Q: What does binary-encounter-Bethe (BEB) theory on G0W0 levels//ωB97X-D3(BJ) give for gaseous GeMe(NMe2) (name: (dimethylamido)(methyl)germanium) (remark: this method missed its lab check)?
A: The peak total electron-impact ionization cross section is 15.9 Å².